A lattice Sb atom given an initial recoil energy in cubic aluminum antimonide AlSb [F-43m] (PKA bonded to 4 Al, 144-atom supercell, T = 0 K, recoil about 3° off [111] and 68° from the direction to a bonded neighbor, impact parameter 2.3 Å with the Al atom 4.6 Å ahead, single trajectory at a PKA energy of 13.1 eV) was studied in r2SCAN molecular dynamics, where its kinetic energy of the struck atom (at 863.64 fs) equals 0.11 eV.

Within r2SCAN molecular dynamics, a recoiling C atom in SiC [P63mc] (4H polytype, on one of the polytype's inequivalent sites, bonded to 4 Si, 192-atom cell at 0 K, kicked along [0.01 0.04 -0.05 1], 69° from pointing at a bonded neighbour, on a line that passes 0.1 Å from the Si atom 3.1 Å ahead, one trajectory after a recoil of 67.5 eV) is found to have a kinetic energy of the struck atom (at 2.4 fs) of 63.58 eV, a kinetic energy of the struck atom (at 3.44 fs) of 60.90 eV, a kinetic energy of the struck atom (at 4.86 fs) of 55.24 eV, a kinetic energy of the struck atom (at 7.12 fs) of 22.78 eV, a kinetic energy of the struck atom (at 10.87 fs) of 9.31 eV and a kinetic energy of the struck atom (at 16.29 fs) of 11.94 eV.